We ran LDA on CrInO3 [R3c, No. 161] (+2% equibiaxial strain in (11-20)) and found that its net spin moment is 0.6 Bohr magnetons per atom.
We ran RPBE on tetragonal perovskite MnCaO3 and found that its net spin moment is 0.0 Bohr magnetons per atom.